formula	symmetry	case	theory	remark	result
W2IrNi	P4/mmm	on the lattice of W2IrRh	revTPSS	-	average DOS within approximately ±0.2 eV of the Fermi level 0.868 states/eV per atom; mean Fermi velocity ⟨v_F⟩ 3.923 10⁵ m/s
MgZnSi2P4	Cm	-	PBEsol	-	enthalpy of formation -0.30 eV atom⁻¹
BaSrSi	F-43m	-	PBEsol on HSE06 bands + SOC	-	μ_n (directional avg., T = 300 K) 19.17 cm² V⁻¹ s⁻¹; μ_p at room temperature (isotropic average) 25.34 cm² V⁻¹ s⁻¹
HfZr3O8	P2/m	-	optB86b-vdW	doubtful: it includes the strain energy of another functional's geometry	enthalpy of formation -3.67 eV atom⁻¹
BaMn2PAs	I4mm	-	v2-sregTM	-	average DOS within approximately ±0.2 eV of the Fermi level 0.584 states/eV per atom; spin polarization around the Fermi energy -17.25 %; maximum local spin moment 1.771 Bohr magnetons
Zr2InS	R3m	-	r²SCAN	-	(ρλ)_ab 13.09 10⁻¹⁶ Ω m²; (ρλ)_c 43.22 10⁻¹⁶ Ω m²
AlGaV2O8	Cm	-	HSE06	-	theoretical VBM–CBM gap 3.76 eV
Pd4AuCuSn2	Amm2	-	PBEsol	-	average volume per atom 15.8 Å^3/atom
H5NCl2	Imm2	-	r2SCAN+D3(BJ)	-	enthalpy of formation -0.68 eV atom⁻¹
AlGaTe3	Cc	-1% biaxial strain in the (100) plane	HSE12s	-	theoretical VBM–CBM gap 1.20 eV
W7Cu	C2/m	-	r²SCAN	-	average nearest-neighbor distance at the 14-coordinate Cu site 2.899 Å
Sc2InAlN4	R3m	-	vdW-DF-cx	-	hole effective mass m_h* harmonically averaged over directions 0.612 m₀
AgMnCdAlO4	I-4	-	HSE06	doubtful	theoretical VBM–CBM gap 1.24 eV
Ba2Pd2TeSe	C2/m	-	SevenNet-0 (machine-learned potential)	-	average volume per atom 28.6 Å^3/atom
KZnSH	R-3m	-	r2SCAN+D3(BJ)-ATM+SOC	-	theoretical E_g^dir 3.069 eV
GaAl4Sb3As2	R3m	-	PBEsol	-	enthalpy of formation -0.18 eV atom⁻¹